Calculated properties

Mg6ZnO7 in R-3m, -1% uniaxial strain along [11-20]; PBEsol; volume: 9.3 Å^3/atom
ordered Cs$_{2}$Hf$_{0.5}$Ti$_{0.5}$Cl$_{6}$ in R$\bar{3}$m, #166; PBEsol; volume: 30.0 Å^3/atom